## AgAlBe$_2$Te$_4$ in I$\bar{4}$
DFT-HSE06 results
theoretical least direct gap: 2.36 eV